| formula | space group | case | theory | remark | electron band mass [mₑ] |
|---|---|---|---|---|---|
| Rb4Si2GeCS2 | Cm, No. 8 | - | GGA-PBE | doubtful | 0.26 |
| InGa3Se4 | Cm, No. 8 | -0.8% equibiaxial strain in (100) | rev-vdW-DF2 | - | 0.09 |
| In3AlB2N6 | Cm, No. 8 | at 10 gigapascals | r²SCAN | - | 0.27 |
| rutile ZnF2 | P42/mnm | -3% uniaxial strain along [001] | PBE+D3 | - | 0.44 |
| beta-sodium hexafluoroarsenate(V) | - | with the lattice vectors of NaPF6 | GGA-PBE | - | 0.91 |
| K2HF | P4/mmm, No. 123 | +1% equibiaxial strain in (110) | WC | - | 0.74 |
| tetragonal barium dioxide | I4/mmm, No. 139 | uniaxial strain ∥ [110]: +3%, transverse dimensions constant | GGA-PBE | - | 0.60 |
| MgZn7O8 | Pm | +0.8% biaxial strain in the (010) plane | GGA-PBE | - | 0.17 |
| GeSn5N8 | F-43m, No. 216 | - | GGA-PBEsol | - | 0.10 |
| ZrHfTi2O8 | P-1, No. 2 | (001) in-plane biaxial strain of +2%, no out-of-plane cell relaxation | GGA-PBE | doubtful | 1.13 |
| Ba2TiSnO6 | Pmm2, No. 25 | - | GGA-PBEsol | - | 0.36 |
| Cu2PbO2 | C2/c, No. 15 | shear strain of +3.38% between the [001] and [010] directions | r²SCAN | - | 0.42 |
| CaB2PtO6 | R-3, No. 148 | +1.5% equibiaxial strain in (10-10) | SCAN | - | 2.34 |
| WSSe | - | freestanding sheet, both in-plane lattice constants changed by +2% | GGA-PBEsol | - | 0.30 |
| magnesium monosulfide (MgS) | P63mc, No. 186 | - | r²SCAN | - | 0.28 |
| InAlO3 | P63/mmc | at 4.5 GPa | GGA-PBEsol | - | 0.27 |